First-principles data

monoclinic ZrO2, space group P21/c, with Ge substituted on 3.12% of the cation sublattice, zero stress, one Zr31GeO64 special quasirandom structure (SQS); hybrid DFT (HSE06) (remark: not checked against measurements); theoretical band gap (counting any defect levels) 5.25 eV
the reaction IrO(Me-amd)* → Ir(Me-amd)* + O* on Ir(111), Me-amd: N,N'-dimethylacetamidinate; rev-vdW-DF2 (remark: this method missed its lab check; the barrier may be far too high, as the path may not begin at the reactant's lowest pose); activation barrier from the adsorbed reactant 1.08 eV
bare (0001) face of ruthenium, tetrakis(ethylmethylamido)hafnium adsorbed on a full inhibitor layer of butanal (bound by butanal → C4H7O* + ½ H2; 3.8 per nm²), less one molecule per cell,, at a gas pressure of 10 Pa, in a 1.57 nm² simulation cell; transition-state theory on rev-vdW-DF2//r2SCAN+rVV10 (remark: not checked against measurements; with estimated vibrations); log10 of the equilibrium fractional coverage by the intact molecule, ignoring reactions (250 °C) -8.2
self-trapped-hole peroxide center with net charge +2 in amorphous In-Zn mixed oxide ([In]:[Zn] = 1:3); HISS (remark: a learned potential made the glass; not checked against measurements, and a related check on crystals missed); standard deviation over sites at the top of the valence band of the transition level (+2/0) 0.27 eV; standard deviation over sites at the top of the valence band of the transition level above valence band (+2/0) 0.23 eV
the N-terminated rock-salt TaN(111) / MnP-type NiSi(010) junction, listed from the bottom up, matched at 10:3 surface cells, strained by up to 1.7%, each crystal's close-packed rows turned from the last one's by 7°; DFT (r2SCAN) (remark: an idealized interface); net Bader charge per area of the lower TaN -5.8 e/nm²; net Bader charge per area of the upper NiSi 5.8 e/nm²
interstitial Ru atom in Si-rich hydrogenated amorphous silicon nitride (a-SiN:H) containing 13 at.% H, charge state -1, EF at midgap, averaged over the lowest-energy site of each cell; DD-PBE0 on r2SCAN geometries (remark: not checked against measurements; the glass is a bond-switching model); solution energy (against a free Ru atom) -3.93 eV
amorphous In-Ga-Zn-O (In:Ga:Zn = 4:2:3), nearest metal to an H on metal at an O vacancy holding one H (charge +1); r2SCAN ΔSCF (remark: not checked against measurements; a learned potential made the glass; some sites include a lasting rearrangement of the glass); scatter (1σ) of the core-level Ga 2p binding-energy shift (over 7 sites where that is Ga) 0.13 eV; scatter (1σ) of the core-level Zn 2p binding-energy shift (over 4 sites where that is Zn) 0.10 eV
a-InGaO (In:Ga = 1:2), O atom (bonded to 1 In and 3 Ga; to 3 Ga without the defect; 3.36 Å from the defect) at an O vacancy (charge 0; the missing O was bonded to 1 In and 3 Ga; nearest metals In at 1.8 Å, Ga at 1.9 Å, Ga at 2.3 Å, Ga at 2.3 Å and Ga at 3.2 Å); DFT (r2SCAN) (remark: such values missed their lab check; a learned potential made the glass); quadrupole coupling C_Q of ¹⁷O 2.32 MHz; field-gradient asymmetry η 0.21
Cl_O defect in amorphous InGaZnO4 with a low mass density of 5.24 g cm⁻³, charge -1, as a chloride ion, with two electrons trapped near it, with Cl bonded to Ga at 2.24 Å, In at 2.77 Å; DFT (r2SCAN) (remark: a learned potential made the glass; in a larger cell the conduction band may take its electrons); highest harmonic wavenumber of the defect's atoms, with the host held 330 cm-1; Bader charge of that Cl -0.68 e
amorphous In-Ga-Zn-O (In:Ga:Zn = 1:1:4), In atom (bonded to 6 O at 2.15 to 2.63 Å), quenched sample no. 2, free of defects; HSE06 on r2SCAN geometries (remark: such values missed their lab check, which had only other elements; a learned potential made the glass); quadrupole coupling C_Q of ¹¹⁵In 60 MHz
LuB12 (Fm-3m), r2SCAN structure; LAK; product ρλ of resistivity and mean free path (constant mean free path) 18.4 ×10⁻¹⁶ Ω m²
twofold-coordinated N with a dangling bond (bonded to two Si) near Si3N4/GaN interfaces on polar GaN faces, 1.8 Å into the amorphous Si3N4 from interface 2, the N face, (000-1), of GaN against Si3N4, total charge +1, reaction: among the atoms of N-H + H on an anion, a step that breaks N-H, N-Si and N-H and forms N-H, N-Si and N-H; HSE06 + transition-state theory with a kT/h prefactor (remark: one path at one site in one model; a more direct path may be much lower; more than one step, with one saddle converged; not checked against measurements); log10 of the zero-point-corrected forward rate per second (at 125 °C) -7.3; log10 of the zero-point-corrected forward rate per second (at 400 °C) 1.2; log10 of the zero-point-corrected reverse rate per second (at 125 °C) -19.2; log10 of the zero-point-corrected reverse rate per second (at 400 °C) -5.8
Lu-doped wurtzite AlN with Lu on 16.7% of cation sites, no applied stress, one SQS realization with cell contents Al40Lu8N48, uniformly poled (one domain); DFT (r2SCAN) (remark: the same calculation in r2SCAN+rVV10 missed its lab check); piezoelectric constant d33 9.3 pm/V; piezoelectric constant d31 -3.8 pm/V; piezoelectric constant d15 -2.9 pm/V; piezoelectric constant d33,f of a clamped film (along c) 6.17 pm/V
magnesium oxide (Fm-3m, #225), knocked-on oxygen atom, 184-atom simulation box at 0 K, one trajectory at recoil energy 42.8 eV, 6 bonded Mg neighbours, knock-on along [0.2 -0.44 1] at 26° to the direction towards one of them, Mg atom 4.6 Å forward along the recoil axis and 0.8 Å off it; r2SCAN molecular dynamics; time of the highest potential energy 53.8 fs; distance of the struck atom from its site (at the highest potential energy) 3.28 Å; closest Mg-Mg approach in the cell 1.95 Å; closest Mg-O approach in the cell 1.23 Å; closest O-O approach in the cell 1.28 Å
fluorinated α-Al2O3(0001), with 15.3 F per nm², ligand transfer F* + HCl → Cl* + HF, which hands Cl to a top Al atom (originally bonded to 3 O and 3 F), 1.37 nm² cell; transition-state theory on HSE06-D3(BJ)//r2SCAN+rVV10 (remark: r2SCAN+rVV10 missed its lab check on barriers; a lower path may exist); log10 of the rate of crossing the barrier in s⁻¹ (from the gas at 1 Torr, per free site, 150 °C) -35.4; log10 of the rate of crossing the barrier in s⁻¹ (from the gas at 1 Torr, per free site, 250 °C) -28.1; log10 of the rate of crossing the barrier in s⁻¹ (from the gas at 1 Torr, per free site, 350 °C) -23.2; log10 of the rate constant of crossing the barrier in s⁻¹ (from the adsorbed state, 150 °C) -28.5; log10 of the rate constant of crossing the barrier in s⁻¹ (from the adsorbed state, 250 °C) -20.9
Ni at the coincidence interface of Cu(111) with N-terminated WC-type TaN(0001), one solute atom per 0.66 nm², matched at 4:3 surface cells, rotated by 30°, TaN strained by -0.6% and -0.6%; RPBE (remark: not checked against measurements; an idealized interface, with no sites tried inside the TaN); segregation energy from a substitutional site in bulk Cu (negative if bound) (most stable site) -0.10 eV
gaseous c-C4H6F2⁺, doublet, cation of: 1,1-difluorocyclobutane; ωB97X-D3(BJ); zero-point energy 2.542 eV
C at the coherent interface of Cu(111) with two sheets of h-BN, one solute atom per 0.66 nm², matched at 1:1 surface cells, rotated by 0°, BN strained by 0.7% and 0.7%; r2SCAN+rVV10 (remark: not checked against measurements; an idealized interface, with no sites tried inside the BN); segregation energy from an interstitial site in bulk Cu (negative if bound) (most stable site) -0.27 eV
bare anatase TiO2(101), N atom (in C6H18HfN3; bonded to 2 C and Hf, and to Ti of the surface; one of 2 alike) of the adsorbed product of the step Hf(NMe2)4 → Hf(NMe2)3* + NMe2*, coverage 0.86 per nm²; HSE06 ΔSCF on r2SCAN+rVV10 geometries (remark: its lab check passed, but had no case like this; the product may have lower forms); core-level N 1s binding energy (from the vacuum level of the adsorbate-free surface, calibrated to one measured line) 403.58 eV
gaseous propene, C atom (bonded to H and 2 C), isolated molecule; HSE06 ΔSCF on r2SCAN+rVV10 geometries; core-level C 1s binding energy (from the vacuum level, calibrated to one measured line) 290.79 eV; core-level C 1s binding-energy shift (relative to C bonded to 4 H in gaseous CH4) -0.05 eV
gaseous Ag(thd), thd: 2,2,6,6-tetramethyl-3,5-heptanedionato; ωB97M-V//PBE0-D3(BJ); ground-state spin multiplicity 1
acetone adsorbed on Mo(110), with half a layer of O in threefold hollows (2×1), non-dissociative adsorption, θ = 0.89 nm⁻²; r2SCAN+rVV10; net Bader charge on the adsorbate 0.00 e; work function change on adsorption -1.44 eV
C_i near the SiO2/4H-SiC interface, polar (0001) and (000-1) faces, 0.7 Å into the 4H-SiC from interface 2, the C face, (000-1), of 4H-SiC against SiO2, bonded to 1 C + 3 Si at charge +2, bonded to 1 C + 1 H + 2 Si at charge -2; hybrid DFT (HSE06) (remark: one site in one model); net spin moment (charge state 0) 0.00 μB; length of the C atom's shortest bond, to C (charge state 0) 1.525 Å; intrinsic atomic orbital (IAO) charge of the C atom (charge state 0) -0.78 e
a-InGaO (In:Ga = 1:5), O atom (neighbours Ga at 1.84 Å (which has 3 O), Ga at 1.89 Å (4 O), Ga at 1.99 Å (5 O); 2.83 Å from the defect) at an O vacancy (charge +1; the missing O was bonded to 3 Ga; nearest metals Ga at 1.8 Å, Ga at 1.8 Å, Ga at 2.0 Å, Ga at 3.3 Å and Ga at 3.5 Å); DFT (r2SCAN) (remark: not checked against measurements; a learned potential made the glass; this form is never the stable one in HSE06); isotropic ¹⁷O hyperfine coupling -55.2 MHz; principal ¹⁷O hyperfine value (smallest in size) -44.8 MHz; principal ¹⁷O hyperfine value (middle in size) -45.7 MHz; principal ¹⁷O hyperfine value (largest in size) -75.0 MHz
the gas-phase ligand exchange MoO2Cl2 + Si2H6 → MoH(O)2Cl + SiH3SiH2Cl; ωB97X-D3(BJ); reaction entropy at 298 K and 1 bar 24.2 J/(mol K); zero-point contribution to the reaction enthalpy 0.1 kJ/mol
adsorbed Si2H6 on a NiSi(111) surface terminated by nickel and silicon and already carrying 1.9 acetylacetonate ligands per square nanometer, 1.54 nm² cell, acac: acetylacetonate; rev-vdW-DF2; longest Si-H bond length within the adsorbate 1.50 Å; Si-Si bond length within the adsorbate 2.35 Å
GeBr4 → GeBr3 + Br (gas phase); r2SCAN-D4//ωB97X-D3(BJ) (remark: not checked against measurements); bond dissociation energy at 0 K 2.99 eV
gaseous AlMe(dmae), name: (2-dimethylaminoethoxo)(methyl)aluminium; ωB97M-V without VV10//ωB97X-D3(BJ) (remark: not checked against measurements); mean static electronic polarizability 17.2 Å³
loss of Cl⁻ from GaCl(NH2) on gas-phase electron attachment to leave neutral Ga(NH2); PBE0-D3(BJ)//ωB97X-D3(BJ) (remark: not checked against measurements); thermochemical threshold energy at 0 K -1.00 eV
Bi2Se3 on InSe (antiparallel heterobilayer, AbbA AcBaC stacking), stacking order: bottom → top, anions: uppercase, in-plane lattices: strained to match; rev-vdW-DF2 (remark: not checked against measurements; sensitive to the choice of valence shells); energy relative to AbbA BaCbA stacking 87.80 meV per unit cell; interlayer spacing between the facing atomic planes 3.662 Å
Si3≡Si• dangling bond near the HfSiO4/Si(001) interface, 0.6 Å into the Si from interface 1, the upper (001) face of Si against HfSiO4, total charge 0, reaction: Si• + H2 → Si-H + H; HISS (remark: one path at one site in one model; the released atom ends up bonded, not free; the products have a lower arrangement; the same calculation in HSE06 missed its lab check); energy of the final state relative to the neutral dangling bond alone and H2 in the gas 1.07 eV
β-Si3N4 (P63/m), Sb on N's site, on the N site with 3 Si neighbours at a mean 1.74 Å, net spin 1 μB at charge -1 and 0 μB at charge -2, in a metastable form at charge -2; HISS (remark: it has rearranged away from the named sites; one charge is never the lowest (negative U); this method missed its lab check); transition level above valence band (-1/-2) 5.23 eV; transition level below conduction band (-1/-2) 1.40 eV